DFT results

Task: estimate the r²SCAN result for a Zn atom (bonded to 4 O; 3.40 Å from the defect) at an O vacancy holding two H (charge 0; as two H on metals; the missing O was bonded to 2 In and 1 Zn; nearest metals In at 2.1 Å, In at 2.5 Å, Zn at 2.5 Å, Zn at 2.6 Å and Zn at 3.7 Å) in low-density non-crystalline InGaZnO$_{4}$ (mass density 4.75 g/cm³) (remark: such values missed their lab check; a learned potential made the glass).
Answer: electric quadrupole interaction constant C_Q(⁶⁷Zn) 14.5 MHz and quadrupolar asymmetry 0.78

Task: estimate the r²SCAN result for a Zn atom (bonded to 4 O; to 5 O without the defect; 3.96 Å from the defect) at an O vacancy holding two H (charge 0; as two H on metals; the missing O was bonded to 1 In, 1 Ga and 2 Zn; nearest metals Ga at 1.8 Å, Zn at 1.8 Å, Zn at 2.5 Å, In at 2.9 Å and Zn at 3.5 Å) in a-InGaZnO (In:Ga:Zn = 1:3:6) (remark: such values missed their lab check; a learned potential made the glass; includes a lasting rearrangement of the glass).
Answer: electric quadrupole interaction constant C_Q(⁶⁷Zn) 19.5 MHz and quadrupolar asymmetry 0.58

Q: What does LAK on r²SCAN geometries give for a Zn atom (bonded to 4 O at 1.88 to 2.02 Å) in a-InGaZnO (In:Ga:Zn = 3:1:1) (quenched sample no. 3, free of defects) (remark: such values missed their lab check; a learned potential made the glass)?
A: The electric quadrupole interaction constant C_Q(⁶⁷Zn) is 20.7 MHz.

Task: estimate the HSE06 on r²SCAN geometries result for a Zn atom (bonded to 4 O; 3.31 Å from the defect) at interstitial H (charge -1; as a hydroxyl; nearest metals Zn at 2.3 Å, Zn at 2.5 Å, Zn at 2.6 Å, In at 2.7 Å and Zn at 3.0 Å) in amorphous In-Zn mixed oxide with a molar In-to-Zn ratio of 1:3 (remark: such values missed their lab check; a learned potential made the glass; it may ionize in a larger cell; metals trap two of the electrons, and in HSE06 such forms are almost never as stable as charge +1).
Answer: electric quadrupole interaction constant C_Q(⁶⁷Zn) 22.6 MHz

Q: What does r²SCAN give for a Zn atom (bonded to 4 O at 1.88 to 2.30 Å) in amorphous In-Zn mixed oxide with a molar In-to-Zn ratio of 1:1 (quenched sample no. 2, free of defects) (remark: such values missed their lab check; a learned potential made the glass)?
A: The electric quadrupole interaction constant C_Q(⁶⁷Zn) is 29.8 MHz and the quadrupolar asymmetry is 0.72.

Q: What does r²SCAN give for a Zn atom (bonded to 4 O; 2.67 Å from the defect) at interstitial H (charge +1; as a hydroxyl; nearest metals Zn at 2.4 Å, Zn at 2.6 Å, Zn at 2.6 Å, Zn at 2.6 Å and Zn at 2.7 Å) in amorphous Ga-Zn mixed oxide with a molar Ga-to-Zn ratio of 1:5 (remark: such values missed their lab check; a learned potential made the glass)?
A: The electric quadrupole interaction constant C_Q(⁶⁷Zn) is -28.1 MHz and the quadrupolar asymmetry is 0.52.

Q: What does HSE06 on r²SCAN geometries give for a Zn atom (bonded to 4 O; to 5 O without the defect; 3.45 Å from the defect) at interstitial H (charge -1; as a hydroxyl; nearest metals In at 2.5 Å, Zn at 2.6 Å, Ga at 2.6 Å, In at 2.6 Å and In at 3.0 Å) in amorphous In-Ga-Zn oxide (In:Ga:Zn = 2:1:1) (remark: such values missed their lab check; a learned potential made the glass; it may ionize in a larger cell; metals trap two of the electrons, and in HSE06 such forms are almost never as stable as charge +1; includes a lasting rearrangement of the glass)?
A: The electric quadrupole interaction constant C_Q(⁶⁷Zn) is 43.0 MHz.

Task: estimate the LAK on r²SCAN geometries result for a Zn atom (bonded to 4 O; 3.08 Å from the defect) at an O vacancy holding two H (charge 0; as two H on metals; the missing O was bonded to 3 In; nearest metals In at 2.0 Å, In at 2.3 Å, In at 2.8 Å, Zn at 3.5 Å and Zn at 3.6 Å) in amorphous In-Zn mixed oxide with a molar In-to-Zn ratio of 1:5 (remark: such values missed their lab check; a learned potential made the glass).
Answer: electric quadrupole interaction constant C_Q(⁶⁷Zn) 28.4 MHz

Q: What does LAK on r²SCAN geometries give for a Zn atom (bonded to 4 O; 2.64 Å from the defect) at an O vacancy (charge 0; the missing O was bonded to 2 In and 2 Zn; nearest metals In at 1.4 Å, Zn at 2.2 Å, Zn at 2.6 Å, Zn at 2.6 Å and In at 2.7 Å) in a-InGaZnO (In:Ga:Zn = 5:1:6) (remark: such values missed their lab check; a learned potential made the glass)?
A: The electric quadrupole interaction constant C_Q(⁶⁷Zn) is 20.2 MHz.

Q: What does HSE06 on r²SCAN geometries give for a Zn atom (bonded to 3 O and 1 H; to 4 O without the defect; 1.74 Å from the defect) at interstitial H (charge -1; as H on metal; nearest metals Ga at 1.6 Å, Zn at 1.7 Å, Ga at 2.5 Å, Ga at 3.0 Å and In at 3.0 Å) in a-InGaZnO (In:Ga:Zn = 2:3:1) (remark: such values missed their lab check; a learned potential made the glass; usually not the lowest form at this charge; includes a lasting rearrangement of the glass)?
A: The electric quadrupole interaction constant C_Q(⁶⁷Zn) is 23.3 MHz.

Q: What does HSE06 on r²SCAN geometries give for a Zn atom (neighbours O at 1.92, 1.98 and 2.03 Å; H at 1.71 Å; nearest metal In at 2.88 Å; 1.71 Å from the defect) at an O vacancy holding one H (charge +1; as H on metal; the missing O was bonded to 2 In, 1 Ga and 1 Zn; nearest metals Zn at 2.0 Å, In at 2.1 Å, Ga at 2.3 Å, In at 2.5 Å and Zn at 3.2 Å) in a-InGaZnO (In:Ga:Zn = 3:1:2) (remark: such values missed their lab check; a learned potential made the glass)?
A: The electric quadrupole interaction constant C_Q(⁶⁷Zn) is -18.7 MHz and the quadrupolar asymmetry is 0.52.

Task: estimate the r²SCAN result for a Zn atom (bonded to 3 O; 3.81 Å from the defect) at an O vacancy (charge 0; the missing O was bonded to 1 In, 1 Ga and 1 Zn; nearest metals Ga at 1.4 Å, In at 1.8 Å, Zn at 2.5 Å, In at 3.5 Å and In at 3.5 Å) in a-InGaZnO (In:Ga:Zn = 1:1:4) (remark: such values missed their lab check; a learned potential made the glass).
Answer: electric quadrupole interaction constant C_Q(⁶⁷Zn) 53.7 MHz and quadrupolar asymmetry 0.29

Task: estimate the r²SCAN with semicore states result for a Zn atom (bonded to 4 O at 1.93 to 2.08 Å) in a-InGaZnO (In:Ga:Zn = 1:1:2) (quenched sample no. 3, free of defects) (remark: such values missed their lab check; a learned potential made the glass).
Answer: electric quadrupole interaction constant C_Q(⁶⁷Zn) -18.8 MHz

Task: estimate the LAK on r²SCAN geometries result for a Zn atom (bonded to 4 O; 3.88 Å from the defect) at an O vacancy holding two H (charge +2; as one H on metal and a hydroxyl; the missing O was bonded to 1 Ga and 3 Zn; nearest metals Ga at 1.7 Å, Zn at 2.1 Å, Zn at 2.2 Å, Zn at 2.7 Å and Ga at 3.0 Å) in a-InGaZnO (In:Ga:Zn = 1:3:2) (remark: such values missed their lab check; a learned potential made the glass; includes a lasting rearrangement of the glass).
Answer: electric quadrupole interaction constant C_Q(⁶⁷Zn) -27.2 MHz

Q: What does LAK on r²SCAN geometries give for a Zn atom (bonded to 4 O; 3.78 Å from the defect) at an O vacancy holding two H (charge 0; as two H on metals; the missing O was bonded to 2 In and 1 Zn; nearest metals In at 2.1 Å, In at 2.1 Å, Zn at 2.2 Å, In at 3.2 Å and Zn at 3.2 Å) in amorphous In-Ga-Zn oxide (In:Ga:Zn = 5:1:3) (remark: such values missed their lab check; a learned potential made the glass; the sign means little, as η is near 1)?
A: The electric quadrupole interaction constant C_Q(⁶⁷Zn) is 14.6 MHz.